[r2SCAN] L12 HfPt3 in Pm-3m, -0.75% biaxial strain in the (001) plane (remark: without LO-TO splitting): highest-frequency Γ mode without LO–TO splitting = 170 cm^-1
[HSE06] Cd3ZnTe3S in Pmm2, -2% [001] uniaxial strain (remark: without LO-TO splitting): highest-frequency Γ mode without LO–TO splitting = 260 cm^-1